compound & symmetry & system & method & remark & result \\
\hline
cubic lanthanum sesquioxide & Ia-3 & Cd incorporated on the La sublattice (Cd(La)) (site 1 of 2), on 1 of 16 sublattice sites & GGA-PBEsol & - & net spin moment of the cell 1 μB; largest spin moment on one atom 0.117 μB \\
Pd7GaAs2 (100) & I4/mmm & 3.9 Å thick film & HSE & doubtful: it includes the strain energy of another functional's geometry & surface energy 1.04 J/m² \\
LaAg2SnGe (100) & I4mm & 6.6 Å thick film & r²SCAN & - & density of states within about 0.2 eV of the Fermi level 0.435 states/eV per atom \\
ScPtAgZn & - & slab cut parallel to the (110) plane, t ≈ 9 Å, outermost Ag atoms replaced with Cd & HSE & doubtful & density of states within about 0.2 eV of the Fermi level 0.469 states/eV per atom \\